First-principles data

CH2CHCCH2(ads) on Rh(211) by rev-vdW-DF2 (remark: this method missed its lab check) → ΔEf [CH4(g)/H2(g) reference] 2.92 eV
F_O defect in a-In-Ga-Zn-O with a cation ratio of In:Ga:Zn = 2:3:1, site mean, EF set to the CBM, μ values = ½E(F2) and ½E(O2) by r²SCAN (remark: a learned potential made the glass; not checked against measurements) → defect formation energy E^f[X^q] for q = +1 -0.85 eV
Cl_i in a-InGaZnO4, at a site where it rests at charge -1 as a chloride ion, with Cl bonded to In at 2.47 Å, In at 2.68 Å, Zn at 2.70 Å, In at 2.82 Å, Fermi level at the conduction band minimum, against ½Cl2 by DD-PBE0 (remark: a learned potential made the glass; not checked against measurements; one site in one model) → defect formation energy E^f[X^q] for q = -1 -1.02 eV
W(CH2) adsorbed on Si-terminated tetragonal WSi2(112) by RPBE//rev-vdW-DF2 (remark: the same calculation in rev-vdW-DF2 missed its lab check) → ΔEf (vs. W(s), CH4(g), H2(g)) 1.70 eV
CH2 surface species on a Mo5Si3(110) slab with silicon termination by rev-vdW-DF2 (remark: this method missed its lab check) → ΔEf [CH4(g)/H2(g) reference] 0.62 eV
CHNH(ads) on Ru(0001) by r2SCAN+rVV10//rev-vdW-DF2 (remark: the same calculation in rev-vdW-DF2 missed its lab check) → formation energy relative to CH4(g), NH3(g) and H2(g) 0.70 eV
SiCl3 adsorbed on Si-terminated tetragonal MoSi2(112) precovered with 12.1 O per nm², 1.24 nm² cell by r2SCAN+rVV10//rev-vdW-DF2 (remark: the same calculation in rev-vdW-DF2 missed its lab check on clean surfaces; the surface itself rearranges; the layer rearranges into a lower form than its reference; may include a further rebuilding of the surface) → formation energy relative to HCl(g), SiH4(g) and H2(g) -3.00 eV
Al/Ni-terminated NiAl(110) with adsorbed CH2CC by RPBE//rev-vdW-DF2 (remark: the same calculation in rev-vdW-DF2 missed its lab check) → ΔEf [CH4(g)/H2(g) reference] 5.36 eV